Computed values

According to r2SCAN+rVV10, a surface Ir atom (bonded to 9 Ir, and to B of the adsorbate; 0.1 Å above the adsorbate-free surface's top heavy atom) beside reacted BH3 (split into BH (on Ir) and 2 × H (on Ir)) on clean Ir(111) surface (adsorbed at a surface density of 0.98 × 10¹⁴ per cm²) (remark: other products may be lower) has a smallest bond length d(Ir–Ir) of 2.66 Å, a maximum bond distance r$_{max}$(Ir–Ir) of 2.80 Å and a length of the Ir-B bond to the adsorbed species of 2.10 Å.